Simulation summary

MnAl2O4 spinel by PBEsol (remark: not the ground state) → theoretical density 4.176 g cm⁻³, nearest-neighbor distance averaged over all atoms 1.938 Å, unit-cell parameter a 8.194 Å, mean bond length between the Al site and its 6 nearest neighbours 1.928 Å [expt.: density 4.12 g/cm³, a = 8.271 Å (spinel)]
NbVO5 (space group Cm, no. 8) by PBEsol → reciprocal of the direction-averaged inverse hole effective mass 2.064 mₑ
CaSrO4 (space group I422), +3% uniaxial strain along [001], other dimensions held by r2SCAN → lowest zone-center optical phonon frequency (negative if imaginary) 160.8 cm^-1
BaHgF4 (space group R-3m, no. 166) by LDA → electron band mass 0.56 mₑ
Co2ZnSn (space group P4/mmm), spins alternating (001) planes by PBEsol → N(E) within ~0.4 eV of E_F 0.654 states/eV per atom, largest on-site spin moment 0.398 μB, total energy with respect to the ferromagnetically initialised solution -2.06 meV per Co atom
CeNiAs (space group P6_3/mmc, no. 194) by MS2 → net magnetization 0.25 μ_B/atom
NaI (space group Fm-3m) by PBEsol+SOC → reciprocal of the direction-averaged inverse hole effective mass 0.653 mₑ
ordered Ba0.5Sr0.5ZrO3 (space group P4/mmm, no. 123) by PBEsol → unit-cell parameter a 4.157 Å, unit cell dimension c 8.314 Å, theoretical density 5.817 g cm⁻³, nearest-neighbor distance averaged over all atoms 2.242 Å, min. Sr–1NN distance 2.901 Å, distance from strontium to the furthest atom in its first coordination sphere 2.940 Å